Calculated properties

Compound	Case	Method	Result
gaseous CoH(CO)3⁻	doublet, anion of: tricarbonylhydridocobalt	ωB97X-D3(BJ)	zero-point energy 0.830 eV; lowest harmonic vibrational frequency 67 cm-1; largest harmonic wavenumber 2069 cm-1
gaseous Si(nBu)Cl3⁻	doublet, anion of: butyltrichlorosilane	ωB97X-D3(BJ)	zero-point energy 3.467 eV
gaseous HiPr-amd⁺	doublet, cation of: N,N'-diisopropylacetamidine	ωB97X-D3(BJ)	zero-point energy 6.978 eV
gaseous ZnCl(OH)⁻	doublet, anion of: chloro(hydroxo)zinc	ωB97X-D3(BJ)	zero-point energy 0.359 eV